First-principles data

hexagonal InNiLa (P-62m), compare: structure
functional: PBE
band gap in PBE: 0.00 eV

monoclinic LaCO (C2/m), compare: mixture
functional: PBE
band gap in PBE: 3.20 eV